Simulation summary

Crystal, Space group, Theory, Result
Ca2GaSn, Amm2, r²SCAN, ρλ along the worst axis 110 ×10⁻¹⁶ Ω m²
Pd9Al2Sn, P4/mmm, r²SCAN, ρλ along the worst axis 13.0 ×10⁻¹⁶ Ω m²
TiRuPtGa, I-4m2, r²SCAN, ρλ along the worst axis 98.9 ×10⁻¹⁶ Ω m²
Zr2IrGe2, C2/m, r²SCAN, ρλ along the worst axis 37.6 ×10⁻¹⁶ Ω m²
R-phase TiNi, P-3, r²SCAN, ρλ along the worst axis 24.7 ×10⁻¹⁶ Ω m²
NiCrCl6, P-31m, r²SCAN+U+rVV10, ρλ along the worst axis 59.4 ×10⁻¹⁶ Ω m²; spin polarization P of the electric current 100 %
CaYNiS3, Cmcm, r²SCAN, ρλ along the worst axis 669 ×10⁻¹⁶ Ω m²; spin polarization P of the electric current -100 %
SrPd2Al, R-3m, r²SCAN, ρλ along the worst axis 39.7 ×10⁻¹⁶ Ω m²